Computed values

| Formula | System | Theory | Electronic density of states near the Fermi level (within about 0.4 eV) [states/eV per atom] |
|---|---|---|---|
| rocksalt ZrC | Hf-for-Zr substitution, 1 of 16 replaced | revPBE | 0.155 |